Calculated properties

Task: estimate the HSE06 hybrid DFT result for Ga_Si (site 4 of 7) in orthorhombic ordered Sn₀.₁Ge₀.₂Si₀.₇ in Imm2 (substituted fraction x = 1/35).
Answer: calculated largest gap near E_F 0.592 eV and calculated energy gap between occupied and unoccupied states 0.000 eV

Task: estimate the DFT-LDA result for hexagonal GaRu₃ in P6₃/mmc (remark: doubtful: the average over energy may be far from the value at the Fermi level itself, and can even change the other way).
Answer: electronic DOS in a window of about ±0.4 eV centered on the Fermi energy 1.267 states/eV per atom

Q: What does vdW-DF give for Ca_Mg⁰ (next to 2 Ca, 3 In and 5 Mg) in triclinic In₄Mg₇Ca₃ in P-1 (28 atoms per supercell, pure elements as reference) (remark: doubtful: it includes the strain energy of another functional's geometry)?
A: The ΔE_f is 0.30 eV.

Task: estimate the GAM result for a (1 1 0)-oriented CsCl-type GaRh surface (4.2 Å thick film).
Answer: electronic DOS in a window of about ±0.2 eV centered on the Fermi energy 0.670 states/eV per atom

Task: estimate the MS-PBEl result for the (11-20) surface of CuPbF6 in R-3 (10.8 Å film).
Answer: magnetization M 0.12 μB per atom

Task: estimate the DFT-LDA result for tetragonal NiPtFe₂ in I4/mmm.
Answer: magnetization M 1.59 μB per atom

Task: estimate the r²SCAN+SOC result for As_Se⁰ (site 1 of 2) in monoclinic Y₄SbAsSe₂ in P2/m (supercell of 32 atoms).
Answer: electronic DOS in a window of about ±0.4 eV centered on the Fermi energy 0.313 states/eV per atom

Task: estimate the r²SCAN+rVV10 result for P substituting for S (4-fold site) in SnS in Amm2 (1 in 12).
Answer: lattice parameter a 3.868 Å, lattice parameter b 9.459 Å, unit-cell edge length c 8.328 Å, average distance from the impurity site to the 4 nearest atoms 2.618 Å and ΔV_atom/V_atom -0.849 %

Task: estimate the r2SCAN meta-GGA result for orthorhombic Ir₄Mo₁₁Cd in Immm (two dopants in close proximity) (remark: doubtful).
Answer: binding energy E_b of the defect pair (negative for attraction) -0.595 eV

Q: What does HSE06 hybrid DFT give for a (1 0 0)-oriented tetragonal AlMoHf₆ surface in I4/mmm (6.8 Å thick film)?
A: The calculated band gap is 0.00 eV.

Q: What does TM give for a (1 0 0)-oriented monoclinic Al₃Ag₅ surface in C2/m (9.2 Å thick film)?
A: The vacuum work function is 4.29 eV.

Q: What does DFT (PBEsol) give for orthorhombic MgBaS₂ in Pmmn?
A: The atomic volume is 24.7 Å3/atom.

Task: estimate the DFT (PBEsol) result for Li_Cu in melilite-type CuSr₂Si₂O₇ (substituted fraction x = 1/4).
Answer: calculated largest gap near E_F 2.745 eV and calculated energy gap between occupied and unoccupied states 0.000 eV

Task: estimate the optB88-vdW result for Cu_Ti in L12 Pt₃Ti in Pm-3m (substituted fraction x = 1/8) (remark: doubtful).
Answer: electronic DOS in a window of about ±0.4 eV centered on the Fermi energy 0.499 states/eV per atom

Q: What does r2SCAN meta-GGA give for rhombohedral Zr₂PbBaO₆ in R3?
A: The conduction-band effective mass is 1.30 m₀.

Q: What does DFT (PBEsol) give for V_Al⁰ in tetragonal Al₂ZnY₃ in P4/mmm (supercell of 24 atoms)?
A: The electronic DOS in a window of about ±0.4 eV centered on the Fermi energy is 0.712 states/eV per atom.